Computed values

* Co5Pt in Cmmm: r²SCAN unscreened Drude plasma energy 6.52 eV, minimum unscreened plasma energy over polarizations 6.42 eV, plasmonic quality factor −ε$_{1}$/ε$_{2}$ at 633 nm 0.46, α$_{s}$ (opaque sample) 29 %, fraction of daylight transmitted by a 10-nm-thick film 19 %, hyperbolic spectral bandwidth Δ(ħω) 0.00 eV